At the HSE level, the complex formed by a substitutional Ga atom and a substitutional Au atom in diamond cubic silicon in #227 (charge -1, spin 1/2, about Cs symmetry, nucleus: Au with 3 Si at 2.36 to 2.39 Å and 1 Ga at 2.65 Å, part of the defect, 2.39 Å from the atom with the most spin) (remark: transition-metal guests' couplings missed their lab check; the orbital term is left out, and may be large) shows a ¹⁹⁷Au isotropic hyperfine coupling constant of -40.7 MHz and a ¹⁹⁷Au hyperfine anisotropy parameter (A∥ − a_iso)/2 of 19.7 MHz.